First-principles data

clean GaAs(110) surface with an adsorbed Sn_6 cluster, lowest total energy among the structures sampled, no cluster-surface reaction by PBEsol (remark: the same calculation in r2SCAN+rVV10 missed its lab check; the program warned about an electronic state; the flat form isn't level) => E_bind per atom, free-atom reference (positive = stable) 3.34 eV
clean RuAl(110) surface with an adsorbed Sn_3 cluster, lowest total energy among the structures sampled, no cluster-surface reaction by PBEsol (remark: the same calculation in r2SCAN+rVV10 missed its lab check; the program warned about an electronic state) => E_bind per atom, free-atom reference (positive = stable) 4.68 eV
a 5-atom Sb cluster on TiN(111), with a full layer of NH in the places of the next N, lowest form found, unreacted with the surface by RPBE (remark: the same calculation in r2SCAN+rVV10 missed its lab check; another search's cluster is lower in this method; an idealized termination) => E_bind per atom, free-atom reference (positive = stable) 2.00 eV, splitting energy into 3-atom + 2-atom adsorbed clusters 1.83 eV
Pt_2 cluster supported on bare rutile TiO2(110), lowest total energy among the structures sampled, no cluster-surface reaction by PBEsol (remark: the same calculation in r2SCAN+rVV10 missed its lab check; the program warned about an electronic state; depends on the slab's thickness) => E_bind per atom, free-atom reference (positive = stable) 3.55 eV
a 6-atom Co cluster on α-cristobalite SiO2(101) with 2.4 OSiMe3 and 2.4 OH per nm², lowest form found, unreacted with the surface by HSE06+D3(BJ)//r2SCAN+rVV10 (remark: the same calculation in r2SCAN+rVV10 missed its lab check; may include a change of the surface itself; an atom lies within the surface; rests on an intact structure that is metastable against reacting with the surface) => E_bind per atom, free-atom reference (positive = stable) 1.73 eV, splitting energy into 4-atom + 2-atom adsorbed clusters 1.95 eV